Calculated properties

Task: estimate the r2SCAN meta-GGA result for C<sub>3</sub>Ce<sub>2</sub>Ta<sub>2</sub> (C2/m, no. 12).
Answer: K<sub>0</sub> 179 GPa

Q: What does r2SCAN meta-GGA give for W4B3 (C2/m)?
A: The K<sub>0</sub> is 331 GPa.

Task: estimate the r2SCAN meta-GGA result for Al<sub>4</sub>La<sub>3</sub>O<sub>12</sub>Sr (P4/mmm, no. 123).
Answer: K<sub>0</sub> 201 GPa

Task: estimate the r²SCAN+U result for TaVO5 (Pnma).
Answer: K<sub>0</sub> 124 GPa